Computed values

SnSi3C4 (P3m1) (+0.75% biaxial strain in the (0001) plane) was studied in DFT-PBE, where its static dielectric constant equals 11.5.
GaAl$_2$As$_2$Sb (Imm2, #44) was studied in DFT-PBEsol (remark: doubtful), where its static dielectric constant equals 13.8.
Within DFT-PBE, Mg$_2$SnSiO$_6$ (R3, #146) (+3.6% uniaxial deformation along [0001]) is found to have a static dielectric constant of 11.8.
ZnTe (-1.5% (001) biaxial strain, out-of-plane dimension fixed) was studied in DFT-PBE (remark: doubtful), where its static dielectric constant equals 11.5. As measured, unstrained ZnTe (cubic, F-43m) has a static permittivity of 10.4 (300 K).
Within DFT-PBEsol, K$_2$S$_3$ (Cmc2$_1$, #36) (+3% (001) biaxial strain, out-of-plane dimension fixed) is found to have a static dielectric constant of 8.2.
Within DFT-PBE, PbSbAsO$_6$ (P312, #149) is found to have a static dielectric constant of 18.7.
antifluorite Na$_2$Te (+1.6% uniaxial deformation along [111]) was studied in DFT-PBE, where its static dielectric constant equals 8.1.
NaLiSe (F-43m, #216) ((001)-plane biaxial strain: -1.5%) was studied in DFT-PBE, where its static dielectric constant equals 8.3.
β-BeO ((001)-plane biaxial strain: +1%) was studied in DFT-PBEsol, where its static dielectric constant equals 7.0. In experiments on unstrained BeO (P63mc), the static permittivity is 6.7 (ceramic).
Zn$_2$GaAl$_3$O$_8$ (R-3m, #166) (in the unit cell of Zn$_2$InAl$_3$O$_8$) was studied in DFT-PBEsol, where its static dielectric constant equals 10.9.
AgYSe2 (P3m1) was studied in DFT-PBE (remark: doubtful), where its static dielectric constant equals 11.8.
MgZnO2 (P-4m2) (+1.5% shear strain between [100] and [001]) was studied in DFT-PBE, where its static dielectric constant equals 7.7.